Rh in Fm-3m, cleavage through a sheet of Zn on Rh sites in the (111) plane, 4.0 Zn per nm² or 1 per 4 primitive cells of the plane, neutral cell, cut between atomic planes 2.19 Å apart; PBEsol on rescaled r²SCAN geometries (remark: the same calculation in r2SCAN missed its lab check; may be of another magnetic state); segregation energy per Zn atom from the bulk to the relaxed fracture surface (negative for an embrittler): -0.44 eV; relative change in relaxed W_sep vs. the pure crystal: -5.9 %